Computed values

Q: What does transition-state theory on r2SCAN+rVV10 give for the reaction Mo(C6H6)2 → C12H11Mo* + H* (by C-H scission) at a full inhibitor layer of butanethiol (bound by BuSH → C4H9* + S* + ½ H2; 2.7 per nm²), less one molecule per cell, on bare W(110) (1.48 nm² cell, gas at 10 Pa) (remark: not checked against measurements; a higher saddle may lie on the way; a spectator ligand has slipped on or left its metal; an unconfirmed saddle; the inhibitors move aside, over an unknown barrier; with estimated vibrations)?
A: The Arrhenius activation energy of the reaction from the adsorbed state at 250 °C is 0.52 eV, the log₁₀ of the Arrhenius prefactor for the surface reaction starting from the adsorbed state, in s⁻¹, at 250 °C is 13.1 and the log10 of the first-order rate constant for reaction of the adsorbed species, in s⁻¹, at 250 °C is 8.1.

Task: estimate the PBE0-D3(BJ)//ωB97X-D3(BJ) result for the oxidative addition reaction Ir(CH<sub>2</sub>CHCH<sub>2</sub>)(CO)<sub>3</sub> + H<sub>2</sub>O → IrH(CH<sub>2</sub>CHCH<sub>2</sub>)(OH)(CO)<sub>3</sub> in the gas phase (remark: the same calculation in ωB97M-V missed its lab check on transition metals' reaction enthalpies).
Answer: enthalpy change from reactants to products at 298 K 99.2 kJ/mol

Task: estimate the r2SCAN+rVV10 result for the band of the bend of GeH bonded to Ge and two Si (2 modes per cell) at the reacting site after the step SnH4(g) → SnH3* + H* (at the two atoms of one dimer (bare Ge and bare Ge)) on otherwise H-covered Si(001)-2×1 (2.4 nm² cell) (remark: not checked against measurements; this method's intensities are noisy on Si and Ge, and weak ones by twofold or more; the product may have lower forms).
Answer: IR intensity per cell with the field normal to the surface 2.2 km/mol

Task: estimate the optB88-vdW//rev-vdW-DF2 result for the reaction Ru(Me-amd)* + O* → Ru* + CH3NC(CH3)(O)NCH3* on Ru(10-11) (Me-amd: N,N'-dimethylacetamidinate) (remark: this method puts whole depositions too far uphill).
Answer: reaction energy with each species adsorbed separately 0.83 eV

Task: estimate the vdW-DF2 result for adsorbed ClF<sub>3</sub> on clean Pnma NiSi(010), with b the shortest cell edge (coverage 0.89 per nm², reacted: split into Cl (on Si) and 3 × F (on Si), 3 Cl-F bonds opened) (remark: the thin slab distorts; the surface is metastable, as it has a lower form).
Answer: shortest F(adsorbate)-Si(surface) bond length 1.63 Å

Q: What does rev-vdW-DF2 give for HCOO on the (110) surface of molybdenum (remark: this method missed its lab check)?
A: The energy of formation from H<sub>2</sub>O(g), CH<sub>4</sub>(g) and H<sub>2</sub>(g) is -0.16 eV.

Task: estimate the RPBE//r2SCAN+rVV10 result for the etch step (*Ge)2GeBr2 + HBr(g) → (*Ge)GeBr3 + *GeH (HBr breaking the Ge-Ge back bond; once the site has reacted with 1 Br2) on Ge(111) with every top Ge atom bearing a single Br (1.25 nm² supercell) (remark: r2SCAN+rVV10 missed its lab check on barriers; a barrierless path may exist; a higher saddle may lie on the way; an adsorbed atom starts beneath the surface; includes the strain of a crowded layer; other bonds change too; the saddle covers only a later part of the step).
Answer: activation energy from the initial state 1.38 eV and saddle-point energy relative to the separated reactants -1.28 eV

Task: estimate the PBEsol on rescaled r2SCAN geometries result for a freestanding nanowire (growth direction [10-10], diameter 0.46 nm) of tantalum nitride (space group P-6m2) (8-atom Ta<sub>4</sub>N<sub>4</sub> repeat unit) (remark: not checked against measurements; partly reconstructed from the ideal cut).
Answer: energy per atom relative to the bulk crystal at 0 K 1.779 eV atom⁻¹ and effective surface energy γ<sub>eff</sub> at 0 K (excess energy per nominal area) 3.10 J/m^2

Task: estimate the r2SCAN+rVV10 with PBEsol's Born charges and ε∞ result for perovskite CaTiO3 with 6 La for Ca and 6 Al for Ti in 8 formula units (one quasi-random cell, stress-free, space group Amm2, pseudocubic axes a ≤ b ≤ c, single domain at 0 K and fixed strain) (remark: this method missed its lab check; r2SCAN+rVV10 overestimates undoped CaTiO3's permittivity).
Answer: lowest principal static k-value 25.0, intermediate principal component of the diagonalized static dielectric tensor 34.5 and largest principal static dielectric constant 36.9

Q: What does RPBE give for the •Si≡N3 defect near the interface of Si<sub>3</sub>N<sub>4</sub> on polar-face Al<sub>0.25</sub>Ga<sub>0.75</sub>N (1.0 Å into the amorphous Si3N4 from interface 2, the N face, (000-1), of Al0.25Ga0.75N against Si3N4, total charge 0, reaction: among the atoms of Si• + HCl, a step that breaks N-Si and Si-H and forms N-H and Si-Cl) (remark: one path at one site in one model; a more direct path may be much lower; not checked against measurements)?
A: The activation barrier in the forward direction is 1.18 eV.

Q: What does B3LYP-D4/C-PCM give for the first intermediate in the aqueous cleavage of the Si-O bond of Si(CH3)(OH)2-OSiH3 (a cluster model of a low-k organosilicate) by HF with HCl (3 further explicit waters, etchant at 1 mol/L, its parts already together, associative path; at this point: adduct)?
A: The Si–O(leaving group) distance is 1.658 Å, the new-bond length d(Si–F) is 1.712 Å and the angle between the newly formed bond and the leaving-group bond is 93 deg.

Task: estimate the HSE06 on r2SCAN geometries result for a Zn atom (bonded to 3 O; to 4 O without the defect; 2.10 Å from the defect) at an O vacancy (charge 0; the missing O was bonded to 2 Ga and 1 Zn; nearest metals In at 2.1 Å, Zn at 2.1 Å, Ga at 2.2 Å, Ga at 2.9 Å and In at 3.2 Å) in amorphous InGaZnO<sub>4</sub> (remark: such values missed their lab check; a learned potential made the glass).
Answer: ⁶⁷Zn quadrupolar coupling constant C_Q 12.3 MHz